HSE06 predicts that NiCrO4 in Cmcm has a calculated band gap of 2.95 eV.
G0W0 with spin-orbit coupling predicts that LiCd2AlS4 in P21 has a calculated band gap of 3.49 eV.
HSE06 gives KCuZrTeSe2 in Pnma a calculated band gap of 0.48 eV.
DD-r²SCANH with spin-orbit coupling predicts that chalcopyrite LiGaTe<sub>2</sub> has a calculated band gap of 2.56 eV. As measured, it has a band gap of 2.31 eV (chalcopyrite).
r²SCAN+rVV10 predicts that Ti2In2O in P-3m1 has a calculated band gap of 0.00 eV.
HSE06 predicts that Ba<sub>2</sub>BeIn<sub>2</sub>Se<sub>6</sub> in No. 9 has a calculated band gap of 1.98 eV.
HSE06 gives HfOSe in No. 129 a calculated band gap of 1.68 eV.
G0W0 with spin-orbit coupling predicts that Be<sub>4</sub>GeSi<sub>3</sub>N<sub>8</sub> in No. 1 has a calculated band gap of 7.19 eV.